First-principles data

SnO<sub>2</sub> (tetragonal, P42/mnm) with 1.04% Se occupancy of the O site (5.7×10²⁰ cm⁻³), periodic neutral dopants, r2SCAN lattice of the undoped material, dopant site symmetry m, SOC not included by TASK on r2SCAN geometries (remark: not checked against measurements; another form is close in energy, and other methods may prefer it) => calculated centroid of the lowest in-gap impurity band above the VBM 0.25 eV, calculated low-energy edge of the first impurity band in the forbidden gap, referenced to the valence band edge 0.21 eV, calculated upper edge of the lowest in-gap impurity band above the VBM 0.30 eV, percent occupancy of the lowest impurity band in the forbidden gap 100 %, Se-projected weight of the lowest gap impurity band 24 %, percentage of the lowest in-gap impurity band on the neighbors of Se 9 %